Computed values

Q: What does rev-vdW-DF2 give for the (10-13) surface of vanadium disilicide (No. 180) (outer planes as cut: V/Si2/Si/V2 at depths of 0.0/0.3/0.6/0.9 Å) (remark: not checked against measurements)?
A: The surface energy (at mid-range chemical potentials) is 2.67 J/m², the surface energy (Si-poor limit) is 2.63 J/m² and the surface energy (Si-rich limit) is 2.71 J/m².